With r²SCAN+rVV10 shifted to the HSE06 gap, we obtain for FrRb₂Ag₃P₂ (R3̄m, rhombohedral) a calculated E_onset − Eg of 0.03 eV, a photon energy hν at the 10 per micron onset of direct absorption of 2.43 eV, a direct absorption coefficient at 589 nm of 3.4 per μm and a theoretical maximum power conversion efficiency of a 0.5 μm thick solar cell from direct absorption of 23.6 %.